Computed values

PBEsol at r²SCAN's lattice run on alpha-quartz SiO2 (P3221), As on Si's site next to B on Si's site, charge 0, C1 symmetry, local vibrational mode: the 2nd highest of 3, in a phonon gap (remark: its lab check passed, but had no case like this; the structure may be metastable in r2SCAN) finished: harmonic frequency = 897 1/cm
rev-vdW-DF2 run on β-Si3N4(0001) with 6.0 NH2/nm² and 6.0 NH/nm², band of the N-H stretch of hydrogen-bonded NH bonded to two Si (2 modes per cell) at the reacting site after the step N-H* + SiMe2(NMe2)2 → N-SiMe(NMe2)2* + CH4, 1.5 nm² cell (remark: such values missed their lab check in r2SCAN+rVV10; the product may have lower forms) finished: mean harmonic wavenumber weighted by IR intensity = 3202 1/cm